Calculated properties

Task: estimate the r²SCAN result for Hf2 Pt9 Zn1 [P4/mmm, No. 123].
Answer: real part of the dielectric function at 633 nm 20 and imaginary part of the relative permittivity at 633 nm 39

Q: What does r²SCAN give for Ag4 Al2 Zn5 [P2/m, No. 10]?
A: The real part of the dielectric function at 633 nm is -19 and the imaginary part of the relative permittivity at 633 nm is 33.